Computed values

a-SiO$_2$ (4.1 OH/nm²), reaction O-H* + Si3H8 → O-SiH2(SiH3)* + SiH4 (first ligand exchange), 1.45 nm² supercell by transition-state theory on HSE06-D3(BJ)//r²SCAN+rVV10 with a CCSD(T) cluster correction (remark: r2SCAN+rVV10 missed its lab check on barriers; one patch of a glass that a learned potential made) → log10 of the rate of crossing the barrier in s⁻¹ (from the gas at 1 Torr, per free site, 100 °C) -17.3, log10 of the rate of crossing the barrier in s⁻¹ (from the gas at 1 Torr, per free site, 200 °C) -13.7, log10 of the rate of crossing the barrier in s⁻¹ (from the gas at 1 Torr, per free site, 300 °C) -11.3, log10 of the rate of crossing the barrier in s⁻¹ (from the gas at 1 Torr, per free site, 400 °C) -9.6, log10 of the rate constant of crossing the barrier in s⁻¹ (from the adsorbed state, 100 °C) -15.2, log10 of the rate constant of crossing the barrier in s⁻¹ (from the adsorbed state, 200 °C) -9.4